We ran HSE06+D3(BJ) on Mo substituting for W (site 1 of 3) in TaW3Se7Te in P3m1 (8.33% Mo) and found that its spin polarization near the Fermi level is -13.52 %, its total spin magnetic moment of the cell is 3.455 Bohr magnetons and its highest spin magnetic moment among all atomic sites is 0.434 Bohr magnetons.
We ran PBEsol on the (0 1 0) surface of monoclinic GaCdCuS₃ in Cm, No. 8 (film 3.8 angstroms in thickness) and found that its conduction band minimum below the vacuum level is 3.7 eV.
We ran LDA on the (1 0 0) surface of tetragonal PtHfSr in P4/nmm, No. 129 (film 9.3 angstroms in thickness) (remark: doubtful: it includes the strain energy of another functional's geometry) and found that its surface formation energy is 1.4 J m-2.
We ran optB86b-vdW on a neutral Pd vacancy in cubic PdHf₂ in Fd3̄m, No. 227 (Pd-rich environment, 24 atoms per supercell) (remark: doubtful: it includes the strain energy of another functional's geometry) and found that its E_form is 2.9 eV.
When orthorhombic CdMgSSe in Pmc2₁, No. 26 is calculated with HSE06, the calculated energy gap is 2.8 eV.
We ran HSE06 on Br substituting for Se in Sc5CSe4 in I4/m (1 in 12) and found that its substitution energy is 1.6 eV.
We ran HISS on a nanosheet of monoclinic Mo₃S₅Te in Cm, No. 8 (1-layer-thick film) (remark: doubtful) and found that its conduction band minimum below the vacuum level is 3.6 eV.
We ran HSE12s on the (0 1 0) surface of monoclinic Sn₃Pd₂Sr₃ in C2/m, No. 12 (film 11.7 angstroms in thickness) and found that its average DOS within approximately ±0.2 eV of the Fermi level is 0.536 states/eV per atom.